alpha-quartz SiO2(0001) carrying 9.7 geminal silanols per square nanometre, band of the Si-O stretch of OH bonded to Si (3 modes per cell) at the reacting site before the step O-H* + SiMe3(NMe2) → O-SiMe3* + HNMe2, 1.4 nm² cell by r2SCAN+rVV10 (remark: such values missed their lab check in r2SCAN+rVV10; less sure, as it couples to atoms that were held) -> harmonic wavenumber of the band's lowest mode 908 cm-1, harmonic wavenumber of the band's highest mode 947 cm-1, harmonic wavenumber (as seen by a field normal to the surface) 936 cm-1, harmonic wavenumber (as seen by a field parallel to the surface) 924 cm-1